Calculated properties

transition-state theory on r2SCAN+rVV10 (no better than guessing on published processes) predicts that the initial uptake of Mo(CO)6 after the inhibitor acetylacetone (enol) (100 Pa; a full layer wherever it stays) on clean (110) surface of molybdenum in comparison with amorphous SiO₂ bearing 4.1 OH per square nanometer (p_precursor = 10 Pa) (remark: this method missed its lab check on sticking probabilities; first steps on ideal surfaces, not a film's selectivity; one patch of a glass that a learned potential made; the limits are for a further step that takes 1 s or no time; the slab has a lower form; this approach missed its lab check on selectivity; uptake on Mo(110) is rough) has a lower bound on the uptake rate on Mo(110) relative to that on SiO₂ at 150 °C, as log10 of -15.9, a lower bound on the uptake rate on Mo(110) relative to that on SiO₂ at 250 °C, as log10 of -15.7, a lower bound on the uptake rate on Mo(110) relative to that on SiO₂ at 350 °C, as log10 of -13.8, an upper end of the range of log10(rate on Mo(110) / rate on SiO₂) for uptake at 150 °C of -7.8, an upper end of the range of log10(rate on Mo(110) / rate on SiO₂) for uptake at 250 °C of -6.9 and an upper end of the range of log10(rate on Mo(110) / rate on SiO₂) for uptake at 350 °C of -6.3.